Simulation summary

1. ZrSi2C3 [Cm]: MACE-MPA-0 (machine-learned potential) bulk modulus 182 GPa
2. Nb6PtAg [Pm-3], Au substituting for Ag, 1 in 4: DFT (PBEsol) substitution energy -1.1 eV
3. stannite Cu2HgSnSe4 [I-42m], V substituting for Sn, 1 in 5: r²SCAN+rVV10 net spin moment of the cell 1.043 μB, largest spin moment on one atom 1.519 μB
4. TiRuO3 [P21/m], Pt_Ti defect, sublattice concentration 1/8: DFT (r2SCAN) (remark: doubtful: a label or description may not fit the structure that was computed) mean distance from the doped site to its 7 nearest neighbours 2.370 Å
5. LiSbS [P21/m], Bi_S defect, sublattice concentration 1/8: hybrid DFT (HSE06) computed gap between filled and empty levels 0.176 eV, net spin moment of the cell 1 μB, largest spin moment on one atom 0.333 μB
6. Ti4BN2 [Cmcm], V_Ti× defect (next to 3 N), 42-atom supercell, referenced to the pure elements: DFT (r2SCAN) defect formation energy 4.1 eV
7. YAu2In [P63/mmc]: MACE-MPA-0 (machine-learned potential) bulk modulus 91 GPa
8. Au5Zn4Al [P4/mmm], Ni substituting for Zn (next to 1 Al, 8 Au and 5 Zn), 1 in 16: PET-OMat-S (machine-learned potential) substitution energy 0.1 eV
9. SrAgZnSi2 [I-4m2], (100) surface, 4.3 Å film: r²SCAN+D3(BJ) work function 3.5 eV
10. La6Ag5Al, (010)-oriented film, ~8 Å thick ({110} of the parent cubic lattice), outermost Ag replaced by Mg: DFT (r2SCAN) computed band gap 0.0 eV
11. Ta2Pt9Ag [P4/mmm]: DFT (r2SCAN) lattice constant a 3.984 Å, lattice constant c 11.83 Å
12. Zr4SiC2 [P21/m], neutral Si-on-C antisite, 28-atom cell: HISS density of states within about 0.4 eV of the Fermi level 0.337 states/eV per atom
13. LiFePb2O6 [R3], Pb_Fe× defect, 40-site supercell: TPSS density of states within about 0.4 eV of the Fermi level 0.223 states/eV per atom, spin polarisation near the Fermi level -54.93 %, net spin moment of the cell 3.307 μB, largest spin moment on one atom 1.220 μB
14. ZrPdTe4 [P-3m1]: vdW-DF3-opt1 density of states within about 0.4 eV of the Fermi level 0.456 states/eV per atom
15. gadolinium diboride [P6/mmm]: DFT (PBEsol) volume 12 Å³/atom
16. Cd5ZnSe5Te [Pmm2], Ga_Cd defect (site 5 of 5), sublattice concentration 1/10: DFT (r2SCAN) (remark: doubtful) net spin moment of the cell 0.111 μB, largest spin moment on one atom 0.028 μB
17. indium monoantimonide, Ge_In defect, sublattice concentration 1/16: BEEF-vdW computed gap between filled and empty levels 0.000 eV
18. Pd5Al6 [C2/m], (110) surface, 11.0 Å film: DFT (PBEsol) work function 4.4 eV
19. FeCo8Ni3 [P-31m], (10-10) surface, 11.1 Å film: r²SCAN+rVV10 (remark: doubtful: it includes the strain energy of another functional's geometry) surface energy 2.9 J/m2
20. Fe2Au4Pd3 [C2/m]: AM05 (remark: doubtful: it includes the strain energy of another functional's geometry) energy of formation 0.0 eV/atom
21. CsMoTeO6 [P312]: PET-OMat-S (machine-learned potential) elastic constant C44 11.90 GPa, Poisson's ratio (Hill average) 0.352, longitudinal speed of sound in a polycrystal 3.889 km/s, transverse speed of sound in a polycrystal 1.857 km/s, elastic Debye temperature 233.7 K
22. ordered Hg0.5Zn0.5S0.5Se0.5 [P2221], (1 1 0) surface, d_slab = 8.1 Å: WC (remark: doubtful: it includes the strain energy of another functional's geometry) surface energy 0.3 J/m2
23. Cs4IrS3O [P1]: hybrid DFT (HSE06) (remark: not the ground state) largest spin moment on one atom 1.216 μB
24. Zr2Zn3 [Fdd2], (1 0 0) surface, d_slab = 6.9 Å: r²SCAN+SOC density of states within about 0.2 eV of the Fermi level 1.019 states/eV per atom